Calculations on a neutral Ge vacancy (site 8 of 8) in TaNb2MoGe8 (space group Pm) (24-atom cell) with PBEsol yield a density of states within about 0.4 eV of the Fermi energy of 0.546 states/eV per atom. Calculations on a neutral Sc vacancy (V_{Sc}) in ScCoZn (space group No. 157) (27 atoms per supercell) with PBEsol yield a density of states within about 0.4 eV of the Fermi energy of 0.806 states/eV per atom, a spin polarization near EF of -11.28 %, a M_tot per cell of 1.792 Bohr magnetons and a largest atomic spin magnetic moment of 1.097 Bohr magnetons. Calculations on substitutional Mg on the Sr site (Mg_{Sr}) in SrPtPd2As (space group No. 12) (substitution level 1/6) with BEEF-vdW yield a density of states within about 0.4 eV of the Fermi energy of 0.447 states/eV per atom. Calculations on AuCu5 (space group No. 65) with mTASK yield a density of states within about 0.4 eV of the Fermi energy of 0.256 states/eV per atom.